DFT results

* a-InGaZnO4 (low density, 4.75 g/cc), hydroxyl's O at interstitial H (charge -1; with two electrons trapped on metals): r2SCAN (remark: such values missed their lab check; a learned potential made the glass; some sites may ionize in a larger cell; some sites include a lasting rearrangement of the glass; most sites are probably less stable than at charge +1) size of the quadrupole coupling C_Q of ¹⁷O (mean over the 5 sites where it's bonded to 1 In, 1 Ga and 1 Zn) 6.46 MHz, unsigned ¹⁷O QCC (C_Q), avg. of the 6 O(1 In, 1 Zn) sites 6.15 MHz, unsigned ¹⁷O QCC (C_Q), avg. of the 3 O(1 In, 2 Zn) sites 6.36 MHz
* In2O3 in the amorphous phase, O atom (of those within 4 Å) whose 1s level changes most at an O vacancy (charge +2): LAK on r2SCAN geometries (remark: such values missed their lab check; a learned potential made the glass; some sites aren't minima in HSE06; some sites include a lasting rearrangement of the glass) mean absolute ¹⁷O NQCC (C_Q) of 16 oxygen sites 3.13 MHz, smallest absolute ¹⁷O NQCC (C_Q) of 16 oxygen sites 1.39 MHz, maximum absolute nuclear quadrupole coupling constant C_Q of oxygen-17 among 16 sites 5.74 MHz, SD (1σ) of abs(C_Q) for ¹⁷O over 16 sites 1.37 MHz, size of the quadrupole coupling C_Q of ¹⁷O (mean over the 9 sites where it's bonded to 3 In) 3.96 MHz, size of the quadrupole coupling C_Q of ¹⁷O (mean over the 7 sites where it's bonded to 4 In) 2.07 MHz
* amorphous 2:1:2 indium-gallium-zinc oxide, O atom (of those within 4 Å) whose 1s level changes most at an O vacancy (charge +2): HSE06 on r2SCAN geometries (remark: such values missed their lab check; a learned potential made the glass; some sites include a lasting rearrangement of the glass) mean absolute ¹⁷O NQCC (C_Q) of 16 oxygen sites 4.14 MHz, smallest absolute ¹⁷O NQCC (C_Q) of 16 oxygen sites 1.72 MHz, maximum absolute nuclear quadrupole coupling constant C_Q of oxygen-17 among 16 sites 6.45 MHz, SD (1σ) of abs(C_Q) for ¹⁷O over 16 sites 1.46 MHz